We ran GGA-PBEsol on La4RhCu3 [Pmm2] and found that its bulk modulus is 57 GPa.